We ran Boltzmann transport at a constant relaxation time (r2SCAN's bands fitted to HSE06's, with spin-orbit coupling) on orthorhombic tin germanide (Sn3Ge) (Pmn21) (temperature: 300, bands: hse06, doping: 18) and found that its n-type Seebeck coefficient S at 10¹⁸ cm⁻³ and 300 K (CRTA) is -155 μV K⁻¹, its n-type conductivity effective mass (10¹⁸ cm⁻³, 300 K) is 0.11 m_0, its n-type Fermi surface complexity factor Nv*K* (10¹⁸ cm⁻³, 300 K) is 9.4, its n-type PF_max (300 K, τ = 10 fs) is 14.1 μW/(cm K²), its maximum n-type power factor along the best axis at 300 K (τ = 10 fs) is 14.4 μW/(cm K²) and its n-type power factor anisotropy at 300 K (best-axis peak over worst-axis value at the same doping) is 1.0.